Simulation summary

## hydroxylated (101) face of α-cristobalite SiO₂ with 4.9 OH nm⁻² present as single silanols, band of the Si-O stretch of O bonded to Si and Sn (mixed with the Sn-O stretch of O bonded to Si and Sn; one mode per cell) at the reacting site before the step Sn-O-H* + HfCl4 → Sn-O-HfCl3* + HCl (earlier: SnCl4 binds at O-H and loses Cl as HCl, then H2O replaces the grafted group's Cl with OH, releasing HCl (three times)), cell covering 1.6 square nanometres
PBEsol results
remark: not checked against measurements; rough, from few k-points
infrared intensity per cell, sum of the two in-plane polarizations: 35 km/mol